Simulation summary

HSE06//r2SCAN+rVV10 gives the removal of one surface atom as SiF4(g) on alpha-cristobalite SiO2(101) initially bearing 4.9 × 10¹⁴ F/cm², with one O replaced by 2 F at each of 2.5 × 10¹⁴ sites/cm² (1.63 nm² cell) (remark: not checked against measurements; an upper bound) an E_rem, lowest value among the sites found, any ligands sourced from the surface of 5.82 eV. optB88-vdW//rev-vdW-DF2 predicts that the step in which adsorbed C2H5 and adsorbed O react to give adsorbed CH3CH and adsorbed OH on Mo(111) (remark: the same calculation in rev-vdW-DF2 missed its lab check) has a transition-state energy relative to the separately adsorbed reactants of 1.18 eV. ωB97M-V/SMD//B3LYP-D4 predicts that aqueous-phase Si–O bond scission by F⁻ in the SiF3-OGe(OH)3 model cluster for the oxide of SiGe (3 further explicit waters, etchant at 1 mol/L, associative path) (remark: this method missed its lab check) has a reactant complex (RC) electronic energy relative to infinitely separated reactants of -64.3 kJ mol⁻¹, an electronic energy of the first intermediate (adduct) relative to the separated reactants of -124.8 kJ mol⁻¹, an electronic energy of the second transition state (formation of the Si–O bond) with respect to the isolated reactants of -104.8 kJ mol⁻¹, an INT2 (adduct) electronic energy relative to infinitely separated reactants of -122.9 kJ mol⁻¹, a ΔE(TS3) vs. separated reactants (3 H transfers) of -86.9 kJ mol⁻¹ and a third-intermediate (adduct) electronic energy relative to the reactants at infinite separation of -105.8 kJ mol⁻¹. ωB97M-V//ωB97X-D3(BJ) predicts that the gas-phase dissociation Co(C2Me2)(CO)(NO)⁺ → Co(C2Me2)(CO)⁺ + NO (C2Me2: 2-butyne) (remark: not checked against measurements; spin-contaminated) has a dissociation energy (T = 0 K) of 0.87 eV. RPBE//rev-vdW-DF2 predicts that the reaction TiCpCl2* → TiCl2* + (Cp)* on Al-terminated Al3Ti(110) (remark: DFT didn't follow the whole path; an earlier saddle may be higher) has a forward activation barrier from the adsorbed reactant of 1.27 eV. r2SCAN+rVV10 gives polar orthorhombic (Pca21) HfO2 (clamped to the polar phase's (101) plane at 0% biaxial strain, in its own lowest orientation) a cell volume normalised by the number of cation sites of 33.10 Å³ and an average in-plane stress (positive = tensile, negative = compressive) of 0.0 GPa. optB88-vdW//rev-vdW-DF2 gives the reaction H2* → 2 H* on Rh(111) precovered with 2.5 (Cp) per nm² (1.57 nm² cell) (remark: not checked against measurements; an adsorbed state may be short-lived) a ΔE of reaction with adsorbates at infinite separation of -0.65 eV. HSE06 ΔSCF on r2SCAN geometries gives an O atom (neighbours Ga at 1.82 Å (which has 4 O), Zn at 2.06 Å (4 O), Zn at 2.06 Å (4 O), In at 2.33 Å (5 O); 3.4 Å from the defect) at an O vacancy holding one H (charge +1; as H on metal; the missing O was bonded to 3 In; nearest metals In at 2.0 Å, In at 2.5 Å, Zn at 2.8 Å, In at 2.9 Å and In at 3.3 Å) in non-crystalline In–Ga–Zn oxide with [In]:[Ga]:[Zn] = 4:2:3 (remark: not checked against measurements; a learned potential made the glass; without the cell's charged background, about 0.2 eV higher per unit of positive charge) an O 1s core-level binding energy shift relative to the O average in the defect-free film of 0.74 eV. B2GP-PLYP-D3(BJ)//ωB97X-D3(BJ) predicts that the gas-phase dissociative electron attachment e⁻ + Mo(MeCp) → Mo⁻ + MeCp (remark: not checked against measurements) has a 0 K thermochemical threshold energy of 1.81 eV. r2SCAN + Landauer transport predicts that the Ir-Ir contact between fcc (111) faces with interfacial Cl at 6.9 at/nm² (listed from the bottom up, close-packed rows parallel, the two leads aligned) (remark: this method missed its lab check on sharp joins of pure metals; an idealized interface) has a RA of 0.951 fΩ m², a mean reflection coefficient for electrons of 64.3 % and a Landauer conductance per unit cross-sectional area of 0.6761 ×10¹⁵ S/m². rev-vdW-DF2 gives SiF3N(CH3)2(ads) → SiF2N(CH3)2(ads) + F(ads) on Si-terminated PtSi(011) (axes b < a < c) (remark: not checked against measurements) a ΔE of reaction with adsorbates at infinite separation of -1.17 eV. harmonic transition-state theory on rev-vdW-DF2 gives Cl transfer to the surface, SiClOC(CH3)(CHC(CH3)(O))* → SiOC(CH3)(CHC(CH3)(O))* + Cl*, on Si-terminated NiSi2(111) (remark: this method missed its lab check on barriers) a log10(k_1/s⁻¹), forward step, T = 200 °C of 5.8, a log10(k_1/s⁻¹), forward step, T = 300 °C of 7.0, a log10(k_1/s⁻¹), forward step, T = 400 °C of 7.9 and a log10 of the reverse rate coefficient in s⁻¹ per surface site at 300 °C, for unit coverages of the reacting species of 6.2. r2SCAN gives migration of the Si_In–Vac_In pair in cubic indium(III) phosphide (F-43m, cubic) (path: the lowest for long-range travel, charge -2) (remark: this method missed its lab check) a minimum eigenvalue of ΔP_ij = P_ij(saddle) − ⟨P_ij(ground state)⟩, averaged over orientations, P being the elastic dipole tensor (positive for expansion) of -4.4 eV, a middle eigenvalue of ΔP = P_saddle − ⟨P_ground state⟩, with ⟨ ⟩ the average over orientations (positive for lattice expansion) of -3.8 eV and a largest principal value of the saddle-point elastic dipole tensor relative to the orientationally averaged ground-state dipole tensor (positive for lattice expansion) of 4.7 eV. r2SCAN+rVV10 gives tetragonal (P42/nmc) HfO2 with Ce on 12.5% of the cation sites, the dopants occupying adjacent cation planes in turn, normal to the b axis of the polar phase (stress-free, Hf28Ce4O64 cell) (remark: not checked against measurements) a computed energy gap (counting any defect levels) of 2.61 eV. r2SCAN predicts that the Co_Mg defect in rock-salt magnesia has a minimum Co–O interatomic distance in charge state +2 of 1.91 Å, an off-center distance of the Co dopant, charge state +2 of 0.00 Å, a minimum Co–O interatomic distance in charge state 0 of 2.11 Å and an off-center distance of the Co dopant, charge state 0 of 0.00 Å. ωB97M-V/SMD//B3LYP-D4 predicts that Ge cluster model Ge(GeH3)2F-GeH3 undergoing Ge-Ge oxidation by peroxyacetic acid in water (3 further explicit waters, etchant at 1 mol/L, one-step oxidation) (remark: this method missed its lab check; probably too high, as this functional overestimates saddles with a long O-O bond) has an electronic energy of the transition state relative to the separated reactants (3 Ge-O bonds form, Ge-Ge breaks, O-O breaks and H transfer) of 72.6 kJ/mol.